{"formula": "Sr2Sb2O7", "sg": "Imma", "xc": "r2SCAN+rVV10", "shear modulus [GPa]": 90, "Young's modulus [GPa]": 225}
{"formula": "orthorhombic AuRh₃La₄", "sg": "Pmm2, orthorhombic", "xc": "DFT (r2SCAN)", "shear modulus [GPa]": 16, "Young's modulus [GPa]": 45}
{"formula": "hexagonal Rb₂Se₂", "sg": "P-62m, hexagonal", "xc": "DFT (r2SCAN)", "shear modulus [GPa]": 7, "Young's modulus [GPa]": 19}
{"formula": "trigonal Fe₂MgO₆", "sg": "P-31m, trigonal", "xc": "DFT (r2SCAN)", "shear modulus [GPa]": 82, "Young's modulus [GPa]": 208}
{"formula": "tetragonal NiSi₃P₄", "sg": "I-42m, tetragonal", "xc": "DFT (r2SCAN)", "shear modulus [GPa]": 71, "Young's modulus [GPa]": 176}
{"formula": "tetragonal spinel copper chromite", "xc": "r2SCAN+U", "shear modulus [GPa]": 83, "Young's modulus [GPa]": 218}
{"formula": "tetragonal Mo₅Sb₄", "sg": "I4/m, tetragonal", "xc": "r2SCAN+rVV10", "shear modulus [GPa]": 63, "Young's modulus [GPa]": 162}
{"formula": "orthorhombic YNa₅O₄", "sg": "Pbca, orthorhombic", "xc": "r2SCAN+rVV10", "shear modulus [GPa]": 26, "Young's modulus [GPa]": 66}